Calculated properties

| Crystal | Symmetry | System | Functional | Remark | Result |
|---|---|---|---|---|---|
| CoSi₂ (cobalt disilicide) | Fm3̄m, cubic | fluorite-type structure, under a constant hydrostatic pressure of 4 GPa, in shear on (001) along [110], other stresses relaxed, stress and strain counted from the hydrostatic state | r²SCAN | the structure may change to another form before the highest stress; past the first instability in r2SCAN | minimum acoustic wave modulus ρv_min² (14.9% shear strain) -12.8 GPa; minimum acoustic wave modulus ρv_min² (17.5% shear strain) -4.4 GPa; minimum acoustic wave modulus ρv_min² (35% shear strain) -49.7 GPa |
| Pd2Si | P-62m | free-standing 0.32 nm thick (11-20) film, 5 atomic layers, unlike faces with the top one Pd-terminated and cut 0.44 Å above the next Pd layer | PBEsol on rescaled r2SCAN geometries | this method missed its lab check on elements' work functions | average work function of the top and bottom surfaces 4.79 eV |
| single Mo adatom on Cu(111) with Ti in a quarter of its top layer | - | - | transition-state theory on PBEsol with r2SCAN+rVV10's prefactor | not checked against measurements; the added element's arrangement is assumed; the prefactor is assumed, and may be tenfold off | surface exchange rate per path for the adatom at 25 °C 10 s⁻¹; surface exchange rate per path for the adatom at 100 °C 2400 s⁻¹; surface exchange rate per path for the adatom at 250 °C 1.2e+06 s⁻¹; surface exchange rate per path for the adatom at 400 °C 3.6e+07 s⁻¹ |
| WSi₂ (tungsten disilicide) | I4/mmm, tetragonal | C11b structure, under a constant hydrostatic pressure of 8 GPa, in tension along [100], other stresses relaxed, stress and strain counted from the hydrostatic state | r²SCAN | past the first instability in r2SCAN | spacing of the Si-Si neighbours stretched most by the load at 15% strain in tension 2.716 Å; spacing of the Si-Si neighbours stretched most by the load at 16.2% strain in tension 2.726 Å; spacing of the Si-Si neighbours stretched most by the load at 17.5% strain in tension 2.733 Å |
| gaseous Ta(NtBu)Br | - | name: bromo(tert-butylimido)tantalum | ωB97M-V//ωB97X-D3(BJ) | not checked against measurements; a ground state's spin is unsure; spin-contaminated | vertical ionization energy 7.15 eV; adiabatic ionisation energy 6.93 eV; E(neutral) − E(anion) with both at the neutral equilibrium geometry 1.41 eV; adiabatic electron affinity 1.83 eV |
| vapor-phase SiCl₂(C₂H₄) splitting into neutral SiCl₂ and C₂H₄ fragments | - | - | r2SCAN-D4//ωB97X-D3(BJ) | not checked against measurements | bond dissociation energy at 0 K 1.17 eV |
| hydrogenated amorphous silicon carbon nitride (SiCN:H) with 39 at.% H (model composition Si₃₆N₂₂C₂₈H₅₄) | - | one N2 molecule, at one cell's bottleneck, centred 1.78 Å from the nearest atom of the undisturbed glass, closest contact N to H 2.41 Å, at the transition state | r2SCAN+rVV10 | the glass is a bond-switching model; the top is approximate, as no saddle converged | harmonic wavenumber ν̃ of the highest-frequency guest mode in a rigid glass matrix 2490 cm⁻¹; 2nd highest harmonic frequency of the guest (host atoms fixed) 170 cm⁻¹; 3rd highest guest harmonic frequency in the frozen-host approximation 150 cm⁻¹; 4th highest harmonic frequency from the guest-only partial Hessian 90 cm⁻¹; 5th highest harmonic frequency from the guest-only partial Hessian 80 cm⁻¹ |
| isolated neutral P–Xe atom pair | - | lowest electronic state found, classical scattering by the repulsive part of the potential, by centre-of-mass energy | scalar-relativistic LDA | not checked against measurements | cross section for momentum transfer at an energy of 100 eV 4.66 Å²; cross section for momentum transfer at an energy of 300 eV 2.68 Å²; cross section for momentum transfer at an energy of 1000 eV 1.33 Å²; cross section for momentum transfer at an energy of 3000 eV 0.629 Å² |
| outward diffusion of H at the Ni/Si-terminated NiSi(010) surface | - | axes b < a < c, 1.7 H atoms/nm², from its most stable site up to 2.15 Å deep to that on the surface, no tunneling | RPBE + harmonic transition-state theory on rescaled rev-vdW-DF2 geometries and vibrations | not checked against measurements | rate constant at 200 °C expressed as log₁₀(k/s⁻¹) 12.2; rate constant at 300 °C expressed as log₁₀(k/s⁻¹) 12.4; rate constant at 400 °C expressed as log₁₀(k/s⁻¹) 12.5 |
| amorphous In-Ga-Zn oxide (In:Ga:Zn = 2:1:2) | - | O atom (bonded to 1 In and 2 Zn; 3.01 Å from the defect) at an O vacancy holding one H (charge +1; as H on metal; the missing O was bonded to 2 In and 2 Zn; nearest metals In at 2.1 Å, In at 2.3 Å, Zn at 2.5 Å, Zn at 3.1 Å and In at 3.7 Å) | r²SCAN | not checked against measurements; a learned potential made the glass; without the cell's charged background, about 0.2 eV higher per unit of positive charge; with the core hole its sign may differ | initial-state chemical shift of the O 1s binding energy from its mean in the defect-free film -0.10 eV; initial-state oxygen 1s core-electron binding energy minus that of the same atom without the defect 0.00 eV |
| HfO2/SiO2 on Si(001) | - | O atom (bonded to 2 Si at 1.60 to 1.70 Å with an angle of 152°; 2.3 Å from the defect's centre; 1.0 Å into the amorphous SiO2 from the Si/SiO2 interface at the channel's upper face) at interstitial H (charge -1; 0.9 Å into the amorphous SiO2 from the Si/SiO2 interface at the channel's upper face) in a stack | HSE06 ΔSCF | atoms' shifts narrowly missed their lab check; one small model of the interface | XPS binding-energy shift of O 1s from the same atom's defect-free value -1.08 eV |
| aqueous conversion of [Hf(C2H4NO2)(OH)5]²⁻ (pentagonal bipyramidal, singlet, ligand bound by 1 amine N and 1 carboxyl O) to [Hf(C2H4NO2)(OH)5]²⁻ (octahedral, singlet, ligand bound by 1 amine N) | - | ligand, in any protonation state: glycinate | ωB97M-V/SMD//B3LYP-D4 with 12 explicit outer waters and a learned potential's vibrations | not checked against measurements; unsure by about 10 kJ/mol | ΔG° at 25 °C 12.0 kJ mol⁻¹ |
| substitutional Zn at the Si site 4.2 Å below the Ru/Si-terminated CsCl-type RuSi(110) surface | - | - | r2SCAN+rVV10 on rescaled rev-vdW-DF2 geometries | the same calculation in rev-vdW-DF2 missed its lab check on pure metals | reaction energy ΔE for host + Zn(s) → Zn-substituted host + Si(s) 0.68 eV |
| gaseous Zn(iPr)2 | - | name: diisopropylzinc | ωB97M-V//ωB97X-D3(BJ) | - | energy change on structural relaxation of the cation after vertical ionization -0.46 eV |
| free-standing (001)-cut membrane of rutile-structured TiO₂ (P42/mnm) comprising 10 cationic layers | - | 2×2 cell, with 4 HCl taken up on each face per 84 Å² cell | one-shot HSE06 on r2SCAN+rVV10 orbitals and geometries | not checked against measurements; sensitive to the arrangement of H; the k-mesh can miss a band edge | average ionization potential of the two surfaces 8.64 eV |
| Si in place of one Ta atom 4.2 Å below the Si-terminated TaSi2(10-12) surface | - | - | rev-vdW-DF2 | - | perpendicular height of silicon measured from the outermost atoms of the clean surface -3.83 Å; Si displacement from the ideal lattice site 0.77 Å; shortest distance from the Si atom to another Si atom 2.42 Å; closest silicon–tantalum contact distance 2.65 Å; net charge on silicon (Bader partitioning) -0.12 e; maximum displacement of the host atoms 0.34 Å |